Computed values

[r2SCAN meta-GGA] orthorhombic Y₃MnFe₂C₆ in No. 38: E_form = -0.31 eV/atom